Calculated properties

SnHgSeTe (Pmm2, no. 25), -3% strain applied along the [001] axis / PW91 / DOS within ~0.2 eV of EF 0.202 states/eV per atom / mean carrier speed at the Fermi energy 6.724 10⁵ m/s